Q: What does r²SCAN give for the In3O2Y6 (1 0 1) surface (I4/mmm) (13.7 Å film)?
A: The calculated bandgap is 0.00 eV.

Q: What does HSE give for the (11-20) surface of SrMnF6 (R-3m) (10.7 Å film)?
A: The largest local magnetic moment (spin contribution) is 2.647 μB.

Q: What does MS0 give for neutral Hg on the Ag site (Hg_Ag) in AgHg2I5 (P1) (32-atom cell, from the pure elements) (remark: doubtful: it includes the strain energy of another functional's geometry)?
A: The defect formation enthalpy ΔHf is 0.85 eV.

Q: What does mBEEF give for a neutral Ta vacancy (next to 2 As and 4 P) in Ta2Nb4As3P3 (Imm2) (48-atom cell)?
A: The mean density of states in a window of roughly ±0.4 eV centred on EF is 0.368 states/eV per atom.

Q: What does HSE give for the NbRu3Ti2 (1 0 1) surface (P4/mmm) (8.7 Å film)?
A: The calculated bandgap is 0.00 eV.

Task: estimate the r²SCAN result for Ba6Ni5O15 (R32).
Answer: largest local magnetic moment (spin contribution) 1.642 μB

Task: estimate the r²SCAN+rVV10 result for the Al6CoCu3 (11-20) surface (P3m1) (6.1 Å film).
Answer: work function φ 4.72 eV

Task: estimate the MGGAC result for the AlFeGa (1 1 0) surface (I4mm) (10.7 Å film).
Answer: total magnetic moment per atom 0.61 μB per atom

Task: estimate the LDA result for GeIn2N4Zn (I-42m).
Answer: calculated smallest valence-to-conduction band gap at the same k-point 0.517 eV

Q: What does LDA give for a neutral N-site vacancy (V_N) (site 2 of 3) in N5Ti6 (C2/m) (33-atom cell)?
A: The mean density of states in a window of roughly ±0.4 eV centred on EF is 0.461 states/eV per atom.

Q: What does GGA-PBEsol give for Au2Ba3CaCl2O4 (Pm)?
A: The incompressibility is 48 GPa.

Q: What does SevenNet-l3i5 (machine-learned potential) give for Al5N2PSb2 (Imm2)?
A: The incompressibility is 60 GPa.